## (11-20)-oriented N2 Si1 Zn1 surface in R3m, 7.7 Å thick layer
PBE0@PBE results
calculated E_gap: 3.21 eV